ordered Sc4Se1.5S1.5 (space group C2/m, monoclinic) by DFT-LDA -> density of states within about 0.4 eV of the Fermi level 0.591 states/eV per atom
La5Sn3O (space group P6_3/mcm, hexagonal), Bi substituting for Sn, substitution level 1/12 by DFT (PBEsol) -> substitution energy -0.45 eV
ordered NbSe0.25S2.75 (space group Pm, monoclinic) by N12-SX -> computed band gap 0.00 eV
Ba2MgAu6Al, (11-20) film, slab thickness of about 10 Å, indexed in the ordered cell, Au atoms nearest the surface replaced with Ag by hybrid DFT (HSE06) -> work function 3.67 eV
ordered Cs0.5Li0.5I(100) surface (space group P4/nmm, tetragonal), 11.0-Å-thick slab by r²SCAN+rVV10 -> computed smallest direct gap 4.526 eV
Y2CF2, (11-20) film, slab thickness of about 7 Å, indexed in the ordered cell, Y atoms nearest the surface replaced with Bi by hybrid DFT (HSE06) -> ionization energy 4.02 eV
CaAu2Al (space group P6_3/mmc, hexagonal), Ni substituting for Au, 25% Ni substitution by WC -> density of states within about 0.4 eV of the Fermi level 0.483 states/eV per atom
Y2ScInN4 (space group C2/m, monoclinic), Sn substituting for In, substitution level 1/4 by DFT (PBEsol) -> substitution energy 0.61 eV
VNiGe(001) surface (space group P2_1/m, monoclinic), 13.4-Å-thick slab by DFT (r2SCAN) -> work function 4.49 eV
Cs2GeBr6(111) surface (space group Fm-3m, cubic), 12.3-Å-thick slab by hybrid DFT (HSE06) -> computed band gap 2.36 eV
SrCa4Mg(101) surface (space group P4/mmm, tetragonal), 11.6-Å-thick slab by HSE12s -> computed band gap 0.00 eV
MgY3Ag4 (space group P4/mmm, tetragonal), neutral Ag vacancy defect, 32-atom supercell, referenced to the pure elements by rev-vdW-DF2 (remark: doubtful: it includes the strain energy of another functional's geometry) -> defect formation energy 1.31 eV
Sr2HgGe (space group Fm-3m), (110) surface, 10.9 Å film by DFT (r2SCAN) -> electron affinity 2.71 eV
YbPt3 (space group Pm-3m, cubic) by DFT (r2SCAN) (remark: doubtful) -> density of states within about 0.4 eV of the Fermi level 4.167 states/eV per atom, shear modulus (Hill average) 68.66 GPa, Young's modulus (Hill average) 183.0 GPa, Poisson's ratio (Hill average) 0.333, longitudinal speed of sound in a polycrystal 3.831 km/s, transverse speed of sound in a polycrystal 1.918 km/s
NiAgAl3 (space group R3m, rhombohedral), neutral Ni vacancy defect, 35-atom host supercell by DFT (PBEsol) -> density of states within about 0.4 eV of the Fermi level 0.499 states/eV per atom
Cu2SiSe3 (space group Cmc2_1, orthorhombic) by HISS -> computed band gap 2.26 eV
Fe15Ni (space group Pm-3m, cubic) by DFT (PBEsol) -> density of states within about 0.4 eV of the Fermi level 0.999 states/eV per atom, spin polarisation near the Fermi level 13.80 %, largest spin moment on one atom 2.324 μB
SnGe5Se3Te3 (space group Cm, monoclinic) by DFT-LDA -> computed band gap 0.24 eV
Sc2BiSbO8(010) surface (space group Cmmm, orthorhombic), 10.4-Å-thick slab by DFT-LDA (remark: doubtful: it includes the strain energy of another functional's geometry) -> surface energy 0.84 J/m2
Nb2Ir2In (space group P4/mbm, tetragonal), Ge substituting for In, substitution level 1/6 by DFT (r2SCAN) -> substitution energy 0.64 eV
TiCr2 (space group Fd-3m, cubic), Cu substituting for Cr, substitution level 1/16 by PET-OMat-S (machine-learned potential) -> substitution energy 0.79 eV
InGa3Al3As7 (space group R3m, rhombohedral), neutral As antisite on the Al site (site 3 of 3), 42-atom supercell, referenced to the pure elements by r²SCAN+D3(BJ) (remark: doubtful: it includes the strain energy of another functional's geometry) -> defect formation energy 2.61 eV
Sr2Bi2O7 (space group Imma, orthorhombic), Ba substituting for Sr (site 1 of 2), substitution level 1/8 by r²SCAN+SOC -> substitution energy 0.50 eV
MnTi2O4 (space group I41/amd), neutral H interstitial, 28-atom cell by hybrid DFT (HSE06) (remark: doubtful) -> net spin moment of the cell 13 μB, largest spin moment on one atom 4.450 μB